With rev-vdW-DF2, we obtain for an ordered monolayer of the phosphonic acid C6H2F5O3P (R-PO(OH)2 → RPO3H* + ½ H2, R = pentafluorophenyl) on bare Ru(0001) (3.97 molecules per nm², 2 per cell) (remark: this kind of calculation missed its lab check) a film thickness from the topmost atom of the uncoated substrate to the topmost atom of the monolayer, ignoring hydrogen of 8.6 angstrom.
With rev-vdW-DF2, we obtain for an ordered monolayer of the phosphonic acid C6H7O3P (R-PO(OH)2 → RPO3H* + H*, R = phenyl, H* on a surface anion) on bare rutile SnO2(110) (2.33 molecules per nm², 1 per cell) (remark: this kind of calculation missed its lab check; sensitive to the slab's thickness; protons moved, so the layer isn't quite the equation's product) a film thickness from the topmost atom of the uncoated substrate to the topmost atom of the monolayer, ignoring hydrogen of 5.4 angstrom.
With rev-vdW-DF2, we obtain for an ordered monolayer of the phosphonic acid C8H19O3P (R-PO(OH)2 → RPO3* + H2, R = octyl) on bare NiAl(110) (4.33 molecules per nm², 1 per cell) (remark: this kind of calculation missed its lab check) a film thickness from the topmost atom of the uncoated substrate to the topmost atom of the monolayer, ignoring hydrogen of 10.4 angstrom.
Calculations on an ordered monolayer of the phosphonic acid C4H11O3P (R-PO(OH)2 → RPO3H* + ½ H2, R = butyl) on bare Cu(110) (3.19 molecules per nm², 2 per cell) with rev-vdW-DF2 (remark: this kind of calculation missed its lab check) yield a film thickness from the topmost atom of the uncoated substrate to the topmost atom of the monolayer, ignoring hydrogen of 5.4 angstrom.
Calculations on an ordered monolayer of the carboxylic acid C12H24O2 (R-COOH → RCOO* + ½ H2, R = undecyl) on adsorbate-free Al(111) surface (4.15 molecules per nm², 2 per cell) with rev-vdW-DF2 (remark: this kind of calculation missed its lab check) yield a film thickness from the topmost atom of the uncoated substrate to the topmost atom of the monolayer, ignoring hydrogen of 13.4 angstrom.
With rev-vdW-DF2, we obtain for an ordered monolayer of the carboxylic acid C9H18O2 (R-COOH → RCOO* + ½ H2, R = octyl) on clean β-Mo2N(001) (5.54 molecules per nm², 1 per cell) (remark: this kind of calculation missed its lab check; r2SCAN+rVV10's magnetism here may be an artefact) a film thickness from the topmost atom of the uncoated substrate to the topmost atom of the monolayer, ignoring hydrogen of 11.8 angstrom.